DFT results

[DFT (PBEsol)] Ta₂Nb₂CN₃ (Pm): heat of formation = -1.09 eV per atom